Simulation summary

monoclinic zirconium dioxide by PET-OMAD-S (machine-learned potential) → mean phonon thermal conductivity κ_ph at a temperature of 300 K 9.063 W m-1 K-1, average κ_L at 300 K (isotopically pure) 9.152 W m-1 K-1; vs expt.: thermal conductivity = 7.1 W/(m K) (monoclinic, ceramic, 298 K)
epsilon-Ti2N [P42/mnm], -1% biaxial strain in the (110) plane by GGA-PBEsol → average DOS within approximately ±0.2 eV of the Fermi level 0.474 states/eV per atom, E_strained − E_unstrained 3.929 meV per atom, average of the two in-plane principal stresses (tension taken as positive) -5.333 GPa
Ti2ZrHfS8 [P3m1, no. 156], -1% [11-20] uniaxial strain by r2SCAN+D3(BJ) → volume per atom 20.7 A^3/atom
SrNi3Si2 [P6/mmm] by vdW-DF2 → average DOS within approximately ±0.2 eV of the Fermi level 0.677 states/eV per atom
Pt5Ag [P4/mmm, no. 123] by HSE → calculated band gap 0.00 eV
BaCaSnBi [Pmmm] by r²SCAN → frequency of the lowest Γ-point optical mode (negative values denote imaginary frequencies) 46.11 cm⁻¹
Ti3HfSi2C6 [P3m1, no. 156] by PET-MAD-S 1.6+D3(BJ) (machine-learned potential) → formation energy -0.26 eV per atom
BC8 silicon, -3% biaxial strain parallel to (001) by r²SCAN → E_strained − E_unstrained 23.59 meV per atom, average of the two in-plane principal stresses (tension taken as positive) -6.974 GPa
ZnHg3Te4 [Amm2, no. 38], 2 GPa by HSE → volume per atom 32.3 A^3/atom
PbSi5C4Ge2 [P3m1, no. 156] by HSEsol → average DOS within approximately ±0.4 eV of the Fermi level 0.106 states/eV per atom
Mg2Cu3S4Te [R3m], +3% uniaxial strain along [0001] by GGA-PBEsol (remark: without LO-TO splitting) → highest phonon wavenumber at q = 0 (without LO–TO splitting) 394 cm⁻¹
Hf2Ge2SeS [P4mm, no. 99] by PET-OMAD-S (machine-learned potential) → formation energy -1.09 eV per atom
Al [Cmcm] by r²SCAN → frequency of the lowest Γ-point optical mode (negative values denote imaginary frequencies) 158.6 cm⁻¹
ZnKCsO2 [I4mm, no. 107] by GGA-PBEsol → one-third of the trace of the high-frequency dielectric tensor 3.094, n_avg (long-wavelength limit, mean over directions) 1.759, signed birefringence (n_ε − n_ω) 0.130
Ni2Te [Cmcm] by rVV10 (remark: without LO-TO splitting) → highest phonon wavenumber at q = 0 (without LO–TO splitting) 255 cm⁻¹
Ga2AgLiSe4 [I-4, no. 82] by MACE-MPA-0 (machine-learned potential) → frequency of the lowest Γ-point optical mode (negative values denote imaginary frequencies) 43.46 cm⁻¹